Simulation summary

compound; case; method; remark; lower bound on log10 of the NiSi(010):SiO2 uptake-rate ratio at 150 °C; lower bound on log10 of the NiSi(010):SiO2 uptake-rate ratio at 250 °C; lower bound on log10 of the NiSi(010):SiO2 uptake-rate ratio at 350 °C; log10 of the NiSi(010)/SiO2 uptake rate ratio, upper limit, at 150 °C; log10 of the NiSi(010)/SiO2 uptake rate ratio, upper limit, at 250 °C; log10 of the NiSi(010)/SiO2 uptake rate ratio, upper limit, at 350 °C
bare NiSi(010), in the setting Pnma, whose b is the shortest axis versus amorphous SiO2 with 4.1 OH per nm²; "initial uptake of HfCl4 after the inhibitor butanethiol (100 Pa; a layer with a one-molecule gap in each cell wherever it stays), precursor at 10 Pa"; transition-state theory on r²SCAN+rVV10 (no better than guessing on published processes); "this method missed its lab check on sticking probabilities; first steps on ideal surfaces, not a film's selectivity; one patch of a glass that a learned potential made; the limits are for a further step that takes 1 s or no time; the slab has a lower form; this approach missed its lab check on selectivity; uptake on NiSi(010) is rough"; -8.3; -10.0; -11.1; 0.0; 0.0; 0.0